Computed values

According to r²SCAN, Fe3NiB2 (space group Cmcm) has a longest distance from Fe to its first shell of neighbours of 2.722 Å.

At the PET-OMat-S (machine-learned potential) level, Ba2Zr2V3O12 (space group R-3) shows a volume of 13.0 Å³ per atom.

At the PET-OMAD-S (machine-learned potential) level, GaAlSb2 (space group Cm) (+0.8% uniaxial strain along [001]) shows a volume of 28.9 Å³ per atom.

At the PET-MAD-S 1.6 (machine-learned potential) level, SiGe (space group P3m1) shows a volume of 21.4 Å³ per atom.